Calculated properties

r2SCAN gives the (021) facet of aluminum tetraoxycarbide (Al4CO4) (space group Cmc21) (remark: may be polar) a surface energy of 1.90 J/m^2.

r2SCAN+rVV10 predicts that the (111) facet of Hg2In5Te2 (space group Cmce) has a surface energy of 0.46 J/m^2.